Computed values

r2SCAN meta-GGA gives Cu1 La1 S3 Sn1 (P2$_1$/m) a valence-band separation E$_{v1}$ − E$_{v2}$ of 0.17 eV. r2SCAN+rVV10 gives Ge1 Mn1 S4 (C2/m) a C$_{11}$ of 35.1 GPa, a C$_{12}$ of 19.0 GPa, a C$_{13}$ of 33.0 GPa, a C$_{22}$ of 162 GPa, a C$_{23}$ of 27.6 GPa and a C$_{33}$ of 121 GPa.